Simulation summary

The reaction O-H* + Si2Cl6 → O-Si(SiCl3)Cl2* + HCl (first ligand exchange; SiCl3 = trichlorosilyl) on dried amorphous SiO2, with strained, exposed Si and 1.4 free OH per nm² (simulation cell of area 1.45 nm²) was studied in r2SCAN+rVV10 (remark: this method missed its lab check on barriers; one patch of a glass that a learned potential made), where its E_TS relative to the separated reactants equals 0.11 eV and its reverse barrier from the adsorbed products equals 0.66 eV.

Within r²SCAN, vacant Ga site near the interface of pseudomorphic Al0.25Ga0.75N on GaN(0001) (4.2 Å into the GaN from interface 2, the N face, (000-1), of GaN against Al0.25Ga0.75N, at a site bonded to 4 N, Fermi level at the VBM of GaN, against α-Ga) (remark: one site in one model; a broken-symmetry spin state; not checked against measurements) is found to have a formation energy, charge state +1 of 7.39 eV.

Si on Hf's site next to interstitial N in monoclinic HfO2 [P21/c] (charge +2, spin 1/2, about C1 symmetry, nucleus: O with 3 Hf at 2.05 to 2.13 Å, 2.51 Å from the atom with the most spin) was studied in HSE06 (remark: the sign means little, as η is near 1), where its quadrupolar coupling constant χ of oxygen-17 equals 0.47 MHz and its η_Q equals 1.

Sc on Hf's site next to a vacancy of O in HfZrO4 [Pc] (on the O site with 2 Hf + 1 Zr neighbours at a mean 2.11 Å, net spin 0 μB at charge +1 and 1 μB at charge 0) was studied in DD-r2SCAN (remark: the host also self-traps holes; such barriers missed their lab check, and real ones can be far lower), where its Marcus-theory energy barrier to hole capture, initial charge 0 equals 2.34 eV.

An In atom (with a share of the trapped electrons; neighbours O at 2.09, 2.12, 2.18 and 2.25 Å; nearest metal In at 2.94 Å; 1.93 Å from the defect) at an O vacancy with one H 2.8 Å away (charge -1; as H on metal; the missing O was bonded to 3 In; the metals nearest to the vacant site are In at 1.5 Å, In at 1.9 Å, In at 2.3 Å, In at 2.8 Å and In at 3.4 Å) in amorphous In-Zn oxide (In:Zn = 5:1) was studied in r²SCAN (remark: a learned potential made the glass; metals trap two of the electrons, and in HSE06 such forms are almost never as stable as charge +1), where its increase in s-electron count within the atomic sphere relative to the same atom without the defect equals 0.06.

gaseous Ni(tmeda)(C2H5)Cl (tmeda: tetramethylethylenediamine) was studied in r2SCAN-D4//ωB97X-D3(BJ) (remark: a ground state's spin is unsure), where its ΔE_ST (singlet minus triplet) equals -17.7 kJ/mol.

the elementary step SiH2SiH* → SiH2* + SiH* on CoSi2(110) with mixed Co/Si termination was studied in optB88-vdW//rev-vdW-DF2 (remark: not checked against measurements), where its Δ_rE for separately adsorbed species equals 0.24 eV.

Within r2SCAN+rVV10//rev-vdW-DF2, dissociation of adsorbed CH3C(C)CH3 into CH3C(C)CH2* and H* on Al-terminated ZrAl3(110) (D0₂₃ structure) (remark: the same calculation in rev-vdW-DF2 missed its lab check) is found to have an activation energy from the adsorbed reactant of 1.40 eV.

Within PBEsol ΔSCF on r2SCAN+rVV10 geometries, a Si atom (in C3H9Si; bonded to 3 C, and to F of the surface) of reacted SiMe3Cl (split into C3H9Si (on F) and Cl (on Al)) on F/AlN(0001) at θ = 0.75 F per surface Al (coverage = 1.00/nm2) (remark: its lab check passed, but had no case like this; the slab has an unscreened polarization field; the slab's own field lowers the top's lines by roughly 0.55 eV against the substrate's; other products may be lower) is found to have an E_B(Si 2p3/2) (adsorbate-free surface E_vac = 0, calibrated to one experimental line) of 107.12 eV.

A Ga atom (bonded to 5 O; 3.96 Å from the defect) at an O vacancy holding one H (charge +1; as H on metal; the missing O was bonded to 3 In and 1 Ga; nearest metals In at 2.2 Å, In at 2.2 Å, In at 2.2 Å, Ga at 2.3 Å and Ga at 4.0 Å) in a-InGaO (In:Ga = 2:1) was studied in r²SCAN (remark: not checked against measurements; a learned potential made the glass; without the cell's charged background, about 0.2 eV higher per unit of positive charge; with the core hole its sign may differ), where its ΔE_B(Ga 1s, initial state) with respect to the pristine-film Ga average equals -0.17 eV and its initial-state gallium 1s core-electron binding energy minus that of the same atom without the defect equals 0.05 eV.

Within r2SCAN+rVV10//rev-vdW-DF2, SiF3 adsorbed on Ru/Si-terminated CsCl-type RuSi(110) precovered with 3.1 Cl per nm² (A = 0.97 nm²) (remark: the same calculation in rev-vdW-DF2 missed its lab check on clean surfaces) is found to have a ΔE_f (vs. HF(g), SiH4(g), H2(g)) of -5.29 eV and an adsorption energy penalty vs. the clean surface (positive = weaker binding) of -0.10 eV.

Within PBEsol on r2SCAN geometries, a Ni-on-C substitution in cubic zirconium carbide [No. 225] (remark: not checked against measurements) is found to have a solution energy of Ni relative to bulk Ni and diamond of 2.92 eV.